First-principles data

- ordered Sr₀.₇₅Ca₀.₂₅Pb₃ (space group Im-3m, #229): PET-OMAD-S (machine-learned potential) heat of formation -0.39 eV/atom
- 3R-NbS₂, ultrathin sheet, thickness 1 layer: r²SCAN+D3(BJ) heat of formation -1.19 eV/atom
- Ag3Cd (space group P63/mmc): r²SCAN (remark: doubtful: it includes the strain energy of another functional's geometry) heat of formation -0.03 eV/atom
- ordered Si₂Ge₀.₅Sn₀.₅C (space group P3m1, #156): PET-MAD-S 1.6 (machine-learned potential) heat of formation 0.37 eV/atom
- TaW2 (space group Fmmm): r²SCAN (remark: doubtful: it includes the strain energy of another functional's geometry) heat of formation -0.05 eV/atom
- Hf₂V₂CN₃ (space group C2/m, #12): r²SCAN (remark: doubtful: it includes the strain energy of another functional's geometry) heat of formation -1.30 eV/atom
- ordered MoSe₀.₂₅S₁.₂₅Te₀.₅, ultrathin sheet: r²SCAN heat of formation -0.76 eV/atom
- ordered SrHf₀.₅Ti₀.₅O₃ (space group P4mm, #99): GGA-PBEsol heat of formation -3.35 eV/atom
- Bi₄AsTeSe₃Br (space group Cm, #8): PBE+D3 (remark: doubtful: it includes the strain energy of another functional's geometry) heat of formation -0.29 eV/atom
- Ca₃SiGe₅ (space group R3, #146): PET-OMat-S (machine-learned potential) heat of formation -0.45 eV/atom
- B1 InP: revPBE heat of formation 0.02 eV/atom; vs measured: InP (F-43m): formation enthalpy = -88.7 kJ/mol (298 K)
- Zr₂TiSnS₅Se₃, ultrathin sheet: SevenNet-0 (machine-learned potential) heat of formation -1.12 eV/atom